Computed values

Formula & Symmetry & Theory & Result \\
\hline
monoclinic PuSc$_{2}$Na$_{3}$S$_{6}$ & No. 12 & r2SCAN & ΔE$_{f}$ -1.98 eV/atom \\
trigonal V$_{2}$GaLaO$_{8}$ & No. 164 & r2SCAN & slope of E$_{g}$ versus pressure 21.7 meV/GPa; theoretical bandgap volume deformation potential α$_{V}$ -2.47 eV; theoretical derivative of the smallest direct gap with respect to ln V -2.23 eV; incompressibility K 114 GPa \\